orthorhombic intermetallic MnFe2Pt4Ni5 (No. 47); PET-OMat-S (machine-learned potential); lowest zone-centre optic mode frequency (negative when imaginary): 72.37 cm-1
ScTaCl8 (P2); SevenNet-l3i5+D3(BJ) (machine-learned potential); lowest zone-centre optic mode frequency (negative when imaginary): 43.39 cm-1
SnCuO2 (P4mm); PBE+D3(BJ) (remark: doubtful: it relaxed to a cell whose proportions differ from the given one's by over 8%); lowest zone-centre optic mode frequency (negative when imaginary): 148.2 cm-1
BaSrNb2O6 (P4/mmm); MACE-MPA-0 (machine-learned potential); lowest zone-centre optic mode frequency (negative when imaginary): 40.39 cm-1